DFT results

Within PET-OMat-S (machine-learned potential), a neutral Sn-on-Si antisite (site 2 of 5) in SnSi11 (C222) (48-atom cell, Si-rich) is found to have a formation energy E_f of -0.1 eV.